{"formula": "m-ZrO2", "case": "(Ga_Zr + Ge_Zr) complex, charge -1", "xc": "r²SCAN", "remark": "such values missed their lab check", "initial-state O 1s binding-energy shift from the perfect crystal (one atom 3.0 Å from the defect's centre) [eV]": 0.10, "initial-state O 1s binding-energy shift from the perfect crystal (one atom 3.4 Å from the defect's centre) [eV]": -0.84, "initial-state O 1s binding-energy shift from the perfect crystal (one atom 3.7 Å from the defect's centre) [eV]": -0.04, "initial-state O 1s binding-energy shift from the perfect crystal (one atom 3.8 Å from the defect's centre) [eV]": 0.09, "initial-state O 1s binding-energy shift from the perfect crystal (one atom 3.9 Å from the defect's centre) [eV]": -0.18, "initial-state O 1s binding-energy shift from the perfect crystal (one atom 4.4 Å from the defect's centre) [eV]": -0.64}
{"formula": "reaction Ir(C2H4)2(acac)* → Ir(C2H4)2* + acac* on Ir(111) precovered with 2.5 acac per nm²", "case": "1.61 nm² cell, acac: acetylacetonate", "xc": "RPBE//rev-vdW-DF2", "remark": "the barrier may be far too high, as the path may not begin at the reactant's lowest pose; it binds differently on the clean surface", "energy of the transition state less that on the clean surface, both relative to the gas [eV]": 4.06}
{"formula": "diamond cubic Si", "sg": "Fd-3m", "case": "interstitial Cl, charge 0, spin 1/2, about C2 symmetry, nucleus: Si with 4 Si at 2.35 to 2.36 Å, 3.25 Å from the atom with the most spin, mean of 2 alike", "xc": "HSE", "remark": "the cell is far too small for this state; sensitive to the k-mesh; the isotropic part lacks core polarization", "principal ²⁹Si hyperfine value (smallest in size) [MHz]": -16.5, "principal ²⁹Si hyperfine value (middle in size) [MHz]": -17.5, "principal ²⁹Si hyperfine value (largest in size) [MHz]": -18.0}
{"formula": "3C-SiC", "sg": "F-43m", "case": "V on C's site, charge +1, 2 unpaired electrons, V relaxed off the site, like an interstitial beside a vacancy, no free-carrier scattering, 1e20 defects/cm³", "xc": "HSE06 (partly with r2SCAN force constants) + T-matrix and Boltzmann transport", "remark": "the same calculation in r2SCAN missed its lab check on dopants that give free carriers; the defect's scattering is probably a little low; leaves out scattering by the defect's spin or reorientation; may not be converged in the phonon mesh", "lattice thermal conductivity at 300 K (with only the defect's force-constant change) [W/(m K)]": 172}